{"formula": "single Na adatom on diamond(111) with one H on each top C atom", "xc": "r2SCAN+rVV10", "distance to the nearest H atom (at the easiest hop's saddle) [Å]": 3.11, "height above the clean surface's outermost atom (at the easiest hop's saddle) [Å]": 2.92, "Bader charge (at the easiest hop's saddle) [e]": 0.10, "magnitude of its Hirshfeld spin moment (at the easiest hop's saddle) [μB]": 0.82}
{"formula": "single Si adatom on 4H-SiC(0001), with one H on each top Si atom", "xc": "r2SCAN+rVV10", "remark": "the adatom is metastable, as it's lower once it enters or rearranges the surface; it has partly or wholly broken a bond of the surface", "distance to the nearest H atom (at its lowest site) [Å]": 1.51, "height above the clean surface's outermost atom (at its lowest site) [Å]": 0.96, "Bader charge (at its lowest site) [e]": 0.80, "magnitude of its Hirshfeld spin moment (at its lowest site) [μB]": 0.00}
{"formula": "one adsorbed sodium atom on a dimerized Ge(100)-(2×1) surface whose dimer atoms each carry a single hydrogen atom", "xc": "r2SCAN+rVV10", "remark": "may depend on the cell and k-mesh", "distance to the nearest H atom (at the easiest hop's saddle) [Å]": 2.92, "height above the clean surface's outermost atom (at the easiest hop's saddle) [Å]": -0.60, "Bader charge (at the easiest hop's saddle) [e]": 0.89, "magnitude of its Hirshfeld spin moment (at the easiest hop's saddle) [μB]": 0.00}
{"formula": "a single Pb adatom on Ru(0001), with a full layer of H in fcc hollows", "xc": "r2SCAN+rVV10", "distance to the nearest H atom (at its lowest site) [Å]": 2.25, "height above the clean surface's outermost atom (at its lowest site) [Å]": 1.51, "Bader charge (at its lowest site) [e]": 0.65, "magnitude of its Hirshfeld spin moment (at its lowest site) [μB]": 0.00}